Simulation summary

| formula | space group | theory | bulk modulus [GPa] |
|---|---|---|---|
| YCu₃Sc₂S₆ | P31m | r2SCAN meta-GGA | 86 |
| OsBeGe | Fdd2 | r2SCAN meta-GGA | 226 |